With DFT-LDA, we obtain for BaCuNiP4 (space group I-4m2) (remark: doubtful: it includes the strain energy of another functional's geometry) an energy of mixing ΔE_mix (reference states: BaNi2P4 and BaCu2P4, both in space group I4/mmm) of -15.25 meV/atom.